First-principles data

With DFT-PBEsol, we obtain for ordered AlAs0.5Sb0.5 (P3m1) an isotropic shear modulus μ (Hill approximation) of 31.91 GPa, a Young's modulus (Voigt–Reuss–Hill average) of 81.48 GPa, a single-crystal elastic constant C11 of 106.9 GPa, a single-crystal elastic constant C12 of 41.26 GPa, a single-crystal elastic constant C13 of 31.13 GPa and a single-crystal elastic constant C33 of 126.5 GPa.
When ZnS (phase not stated) is measured, the ionisation energy is 7.5 eV (photothreshold). With DFT (LDA), we obtain for the (10-10) surface of 6H-ZnS (P63mc) (film 10.9 angstroms in thickness) an ionisation energy of 5.07 eV.